{"formula": "a-InZnO (In:Zn = 2:1)", "case": "O atom (bonded to 4 In; 3.15 Å from the defect) at an O vacancy (charge +2; the missing O was bonded to 4 In and 1 Zn; nearest metals Zn at 2.3 Å, In at 2.4 Å, In at 2.4 Å, In at 2.5 Å and In at 2.8 Å)", "xc": "r2SCAN", "remark": "not checked against measurements; a learned potential made the glass; includes a lasting rearrangement of the glass; without the cell's charged background, about 0.2 eV higher per unit of positive charge; with the core hole its sign may differ", "O 1s XPS binding energy shift (initial-state approximation) referenced to the mean of all O sites in the defect-free film [eV]": 0.11, "ΔEB(O 1s, initial state) with respect to the same site in the defect-free cell [eV]": -0.23}
{"formula": "amorphous In-Ga-Zn-O (In:Ga:Zn = 1:2:1)", "case": "O atom (bonded to 1 In and 2 Ga; 3.20 Å from the defect) at an O vacancy (charge +2; the missing O was bonded to 1 In, 1 Ga and 1 Zn; nearest metals Zn at 2.5 Å, In at 2.8 Å, Ga at 2.9 Å, Ga at 3.2 Å and Zn at 3.3 Å)", "xc": "r2SCAN", "remark": "not checked against measurements; a learned potential made the glass; without the cell's charged background, about 0.2 eV higher per unit of positive charge; with the core hole its sign may differ", "O 1s XPS binding energy shift (initial-state approximation) referenced to the mean of all O sites in the defect-free film [eV]": 0.87, "ΔEB(O 1s, initial state) with respect to the same site in the defect-free cell [eV]": 0.41}
{"formula": "a-InZnO (In:Zn = 5:1)", "case": "O atom (bonded to 3 In; to 4 In without the defect; 2.94 Å from the defect) at an O vacancy (charge +2; the missing O was bonded to 2 In and 1 Zn; nearest metals Zn at 2.3 Å, In at 2.5 Å, In at 2.9 Å, Zn at 3.2 Å and In at 3.2 Å)", "xc": "r2SCAN", "remark": "not checked against measurements; a learned potential made the glass; without the cell's charged background, about 0.2 eV higher per unit of positive charge; with the core hole its sign may differ", "O 1s XPS binding energy shift (initial-state approximation) referenced to the mean of all O sites in the defect-free film [eV]": 0.19, "ΔEB(O 1s, initial state) with respect to the same site in the defect-free cell [eV]": 0.03}
{"formula": "amorphous In-Ga-Zn-O (In:Ga:Zn = 2:1:3)", "case": "O atom (bonded to 2 In and 2 Zn; 3.95 Å from the defect) at interstitial H (charge -1; as H on metal; nearest metals Zn at 1.6 Å, In at 1.9 Å, Zn at 2.4 Å, Zn at 2.5 Å and Ga at 2.9 Å)", "xc": "r2SCAN", "remark": "not checked against measurements; a learned potential made the glass; usually not the lowest form at this charge; without the cell's charged background, about 0.2 eV higher per unit of positive charge; with the core hole its sign may differ", "O 1s XPS binding energy shift (initial-state approximation) referenced to the mean of all O sites in the defect-free film [eV]": 0.03, "ΔEB(O 1s, initial state) with respect to the same site in the defect-free cell [eV]": -0.11}